First-principles data

Within r2SCAN+rVV10, F2 adsorbed on bare TiN(111), ending in Ti (coverage 1.08 per nm², reacted: split into 2 × F (on Ti), 1 F-F bond opened) (remark: the slab's magnetism is unchecked; the slab's magnetism is probably much exaggerated) is found to have a net atomic (Bader) charge on the original adsorbate atoms of -1.65 e, a work function shift upon adsorption of -0.10 eV and an absolute net spin population of the adsorbate from Hirshfeld analysis of 0.06 μ_B.